DFT results

single Mo-for-Si substitution 0.7 Å under the mixed Si–Ti termination of TiSi(210), lattice constants b < c < a; BEEF-vdW on rescaled rev-vdW-DF2 geometries (remark: the same calculation in rev-vdW-DF2 missed its lab check on pure metals); substitution energy (Mo taken from solid Mo, Si returned to solid Si): 2.51 eV; segregation energy (from the like site 5.0 Å deep, negative if this site is favored): -0.31 eV